DFT-LDA predicts that Ge3S2Te in P-3m1 (remark: doubtful: the gap is so narrow that the bands may be crossed or inverted) has a calculated E_g of 0.09 eV.